Computed values

Task: estimate the r2SCAN+rVV10 result for HCl adsorbed on α-cristobalite SiO₂(101) with 4.9 OCH₃ per nm² (coverage 0.61 per nm², intact).
Answer: deformation energy of the surface 0.06 eV, deformation energy of the adsorbate 0.03 eV, interaction energy of the deformed adsorbate and surface -0.47 eV, nonlocal dispersion term of the adsorption energy -0.10 eV, zero-point energy change on adsorption 0.06 eV and highest harmonic wavenumber of the adsorbate 2381 cm-1